Computed values

* W-Mo-Ru compound WMoRu₂ (Cmmm), in the WMoPt₂ lattice: HSE12 electronic DOS in a window of about ±0.2 eV centered on the Fermi energy 0.860 states/eV per atom, ⟨v_F⟩ 5.331 10⁵ m/s